Calculated properties

Formula  Case  Theory  Average Born effective charge of Al [e]  Average Born effective charge of Hf [e]  Average Born effective charge of Sc [e]  Average Born effective charge of O [e]
HfO2 in the polar orthorhombic Pca2_1 structure with Al replacing 3.12% and Sc replacing 3.12% of the cations, charge-balanced by vacancies on 1.56% of the O sites  0 GPa, Hf30AlScO63 quasirandom supercell, single configuration  r2SCAN+rVV10  3.32  5.16  4.00  -2.57